Calculations on an ordered alloy with Zn on 1 of 8 Ga sites in GaAs in F-43m (neutral Ga7ZnAs8 cell of symmetry F-43m, in shear on (111) along [11-2], other stresses relaxed) with DFT-r2SCAN yield a separation of the zinc–arsenic neighbours most extended by the load when sheared to 0% strain of 2.426 Å, a separation of the zinc–arsenic neighbours most extended by the load when sheared to 1.4% strain of 2.426 Å, a separation of the zinc–arsenic neighbours most extended by the load when sheared to 3.5% strain of 2.427 Å, a separation of the zinc–arsenic neighbours most extended by the load when sheared to 7% strain of 2.431 Å, a separation of the zinc–arsenic neighbours most extended by the load when sheared to 10.5% strain of 2.439 Å and a separation of the zinc–arsenic neighbours most extended by the load when sheared to 14% strain of 2.448 Å.